Computed values

With PW6B95-D3(BJ)//ωB97X-D3(BJ), we obtain for the exchange reaction RuH₃Cl(g) + SiH₄(g) → RuH₄(g) + SiH₃Cl(g) (remark: not checked against measurements; a species has a lower, rearranged form; a species is a high-lying singlet, not what would really form) a ΔH_r(T = 298 K) of -14.7 kJ mol⁻¹. With ωB97M-V//r2SCAN+rVV10, we obtain for the reaction Al(C2H5)* + 2 F* → Al vacancy + AlF2(C2H5)(g) at a top Al atom (originally bonded to 5 F) on α-AlF₃, (11-20) surface (1.39 nm² cell) (remark: not checked against measurements) a desorption energy (E_des) of the etch product of 4.07 eV. Calculations on a C atom (in C6H14O3V; bonded to H, O and 2 C; one of 2 alike) of the adsorbed product of the step Si-H* + VO(OiPr)3 → Si-VO(OiPr)2* + iPrOH on Si(100)-(2×1):H with H–Si–Si–H dimers (coverage 0.85 per nm²) with PBEsol ΔSCF on r2SCAN+rVV10 geometries (remark: not checked against measurements; the product may have lower forms) yield a core-level C 1s binding-energy shift (relative to C bonded to H, O and 2 C in gaseous VO(OiPr)3) of -0.73 eV. With r2SCAN+rVV10//rev-vdW-DF2, we obtain for the reaction NH3* → NH2* + H* on Ir(111) precovered with 2.5 Me-amd per nm² (1.61 nm² cell, Me-amd: N,N'-dimethylacetamidinate) (remark: the same calculation in rev-vdW-DF2 missed its lab check on clean surfaces' barriers) a barrier height from the adsorbed reactant to the transition state of 1.14 eV and a reverse activation barrier from the separately adsorbed products of 1.03 eV. With RPBE//r2SCAN+rVV10, we obtain for the reaction O-H* + MgCp2 → O-Mg(C5H5)* + CpH (first ligand exchange) on hydroxylated α-Al₂O₃(0001), with 5.1 terminal OH and 5.1 bridging OH per nm² (1.37 nm² cell) (remark: not checked against measurements; other bonds change too) a reaction energy from separated reactants to separated products of 0.05 eV, a reaction energy ΔE_r before product desorption, referenced to the separated reactants of 0.42 eV and a desorption energy of the gas-phase product of -0.37 eV. Calculations on carbon on the silicon site near the SiO₂/Si₃N₄ interface (1.8 Å into the amorphous SiO2 from interface 2, at a site bonded to 1 N + 3 O) with r2SCAN (remark: one site in one model; includes a wider rearrangement of the stack; its depth differs with its charge; the same calculation in HSE06 missed its lab check) yield an E_t − E_v (0/-2), a-Si₃N₄ of 3.54 eV. With r2SCAN with HSE06 band edges, we obtain for W on the Zr site in ordered Hf₀.₅Zr₀.₅O₂ (P-1) (an ordered alloy, in the growth that favours it most, with chemical potentials relative to the elements of 0 eV for W and -4.94 eV for Zr) (remark: not checked against measurements) a defect formation energy of the -3 charge state for E_F at the valence band edge of 15.98 eV. With r2SCAN+rVV10 with HSE06 band edges, we obtain for P on the Se site in rock salt PbSe (remark: this method missed its lab check) a highest stable defect charge state of 0.00 e and a lowest stable defect charge state of -1 e.